Simulation summary

compound & system & functional & remark & area-normalised count of contacts from film oxygen to electrode molybdenum [per nm²] & minimum distance between O in the film and Mo in the electrode [Å] & mean contact distance d(O_film–Mo_electrode) [Å] & area-normalised count of contacts from film zirconium to electrode molybdenum [per nm²] & minimum distance between Zr in the film and Mo in the electrode [Å] & mean contact distance d(Zr_film–Mo_electrode) [Å] \\
\hline
ferroelectric Pca2_1 ZrO$_2$(001) film sandwiched between Mo(110) electrodes under short-circuit conditions & 8 cation planes thick, bcc Mo strained to fit the film, abrupt single-domain model, polarization counted from cubic fluorite, with 1/2 O added and 1/2 H added for each outermost cation at its top interface, polarized away from the top interface, at the interface that the polarization points toward & r²SCAN+rVV10 & not checked against measurements; the film reconstructed here & 11.3 & 2.09 & 2.17 & 27.5 & 2.79 & 3.23 \\